Calculated properties

We ran hybrid DFT (HSE06) on a N atom occupying an O lattice site (N_O) (site 1 of 4) in CoP2O7 [C2] (1/21 substitution) and found that its calculated gap between filled and empty levels is 1.625 eV, its net spin moment of the cell is 4 μB and its largest spin moment on one atom is 0.991 μB.
When an Ir atom occupying a Sn lattice site (Ir_Sn) in Sn2TiO4 (tin titanium oxide) [P4_2/mbc] (1/8 substitution) is calculated with DFT (LDA), the calculated gap between filled and empty levels is 0.257 eV.
When a Ru atom occupying an Ag lattice site (Ru_Ag) in AgAlS2 (silver aluminum sulfide) [P3m1] (1/9 substitution) is calculated with HSE12, the calculated gap between filled and empty levels is 2.369 eV, the net spin moment of the cell is 3 μB and the largest spin moment on one atom is 2.248 μB.
When a Zn atom occupying a Cu lattice site (Zn_Cu) in Cu2SiS3 [Cmc2_1] (1/12 substitution) is calculated with CAM-B3LYP, the calculated gap between filled and empty levels is 3.597 eV, the net spin moment of the cell is 1 μB and the largest spin moment on one atom is 0.207 μB.
We ran BEEF-vdW on a Cd atom occupying a Ga lattice site (Cd_Ga) in In2GaSb3 (indium gallium antimonide) [P2_1] (1/4 substitution) and found that its calculated gap between filled and empty levels is 0.000 eV.
We ran HSE06+D3(BJ) on a Br atom occupying a Se lattice site (Br_Se) (site 2 of 6) in In5Ga3Se6S2 [P3m1] (doped with 4.17% bromine) and found that its calculated gap between filled and empty levels is 0.000 eV.
When an I atom occupying a Te lattice site (I_Te) (next to 4 Hg) in Hg3ZnSe2Te2 [Pm] (1/8 substitution) is calculated with hybrid DFT (HSE06), the calculated gap between filled and empty levels is 0.000 eV.
We ran PBEsol+D3(BJ) on a neutral Cu interstitial in Ga4AsSb3 [P-4m2] (32-atom cell) and found that its calculated gap between filled and empty levels is 0.000 eV.
We ran HISS on a Ti atom occupying an In lattice site (Ti_In) in thortveitite-type In2Si2O7 (1/8 substitution) and found that its calculated gap between filled and empty levels is 3.744 eV, its net spin moment of the cell is 1 μB and its largest spin moment on one atom is 0.802 μB.
We ran DFT-PBEsol on Pb4Sn4S7Se [Pm] (remark: doubtful: the k-points may have missed a band edge, or a crossing of bands) and found that its calculated gap between filled and empty levels is 0.030 eV.
We ran hybrid DFT (HSE06) on Cr substituting for Pt in a sheet of MnPt3O8 (1 in 9) and found that its calculated gap between filled and empty levels is 1.499 eV, its net spin moment of the cell is 11 μB and its largest spin moment on one atom is 2.898 μB.
When a Re atom occupying a Ru lattice site (Re_Ru) in LiLa2RuO6 (lithium lanthanum ruthenium oxide) [C2/m] (1/4 substitution) is calculated with hybrid DFT (HSE06) (remark: not the ground state; doubtful: the k-mesh, or the interpolation on it, may be too coarse), the calculated gap between filled and empty levels is 0.123 eV.